At the r2SCAN+rVV10 level, orthorhombic InAsSe3 (space group #62) shows a formation energy of -0.35 eV per atom.
According to PBEsol, hexagonal YBeAl (space group #187) has a formation energy of -0.27 eV per atom.
According to r²SCAN, monoclinic SrLa2O2(O2)2 (space group #12) has a formation energy of -2.78 eV per atom.
At the r2SCAN+U level, monoclinic Li3CrF6 (space group #14) shows a formation energy of -3.11 eV per atom.
At the r²SCAN level, orthorhombic CsNaCaI4 (space group #62) shows a formation energy of -1.73 eV per atom.
According to PBEsol, GeAs (space group Fm-3m) has a formation energy of 0.05 eV per atom.
According to HSE06, monoclinic ZnInAl2As3Se (space group #6) has a formation energy of -0.59 eV per atom.
At the r²SCAN level, monoclinic magnesium pyroborate (Mg2B2O5) (space group #14) shows a formation energy of -2.85 eV per atom.
At the r²SCAN level, rhombohedral CaYHf2N4 (space group #166) shows a formation energy of -1.93 eV per atom.
At the r²SCAN level, orthorhombic AcSeS (space group #62) shows a formation energy of -2.13 eV per atom.
According to r2SCAN+rVV10, orthorhombic Ag3SnGe3SiP6 (space group #23) has a formation energy of -0.06 eV per atom.
According to HSE06, cubic W4Re3Ru (space group #229) has a formation energy of 0.10 eV per atom.